crystal	symmetry	functional	calculated VBM–CBM gap [eV]	experimental value
ScFe4P12	No. 204	r²SCAN	0.00	-
C16H17ClO4	No. 2	HSE	4.50	-
Ca2PaNpO8	No. 10	r²SCAN	1.08	-
Ni2Si	No. 63	r²SCAN	0.00	Ni2Si (Pnma): band gap = 0 eV (metallic, no gap)
C19H16ClNO	No. 2	HSE	2.70	-
RbIO2F2	No. 29	r²SCAN	4.75	-
Ag5CrCl8	Cmmm	HSE	2.57	-
Zr4NbC4	I4/m	r²SCAN	0.00	-
Cm2CCl2	No. 164	HSE	0.38	-
monohydrocalcite (CaCO3·H2O)	-	r²SCAN+rVV10	6.06	-
Yb3AgO6	No. 2	r²SCAN	0.47	-
Cu2US4	No. 74	HSE	0.00	-